Simulation summary

We ran DD-PBE0 on nitrogen incorporated in place of oxygen in a low-density amorphous InGaZnO₄ network (mass density 5.53 g/cm³) (site bonds in the undoped host: Ga–O 1.86 Å, Zn–O 1.96 Å, In–O 2.11 Å, EF = E_VBM + Eg, atomic references ½N₂ and ½O₂) (remark: a learned potential made the glass; not checked against measurements, and a related check on crystals missed; one site in one model) and found that its E_form, charge state +1 is 5.91 eV and its E_form, charge state -1 is 3.24 eV.